* Sc2Co3Cu3Au in Cm: r²SCAN (remark: doubtful: the cell and its end members may not have kept one structure) enthalpy of mixing ΔH$_{mix}$ from the Fmmm end members Sc$_{2}$Co$_{3}$Cu$_{4}$ and Sc$_{2}$Co$_{3}$Au$_{4}$ -18.57 meV/atom